{"compound": "InBAs₂", "space_group": "#115", "system": "biaxially strained by +4.5% in the (001) plane", "method": "LDA", "remark": "without LO-TO splitting", "highest Γ-point phonon frequency [cm⁻¹]": 553}
{"compound": "PbSiAs₂", "space_group": "#160", "system": "+1.5% biaxial strain in (0001), no Poisson relaxation", "method": "PBE+D3(BJ)", "remark": "without LO-TO splitting", "highest Γ-point phonon frequency [cm⁻¹]": 427}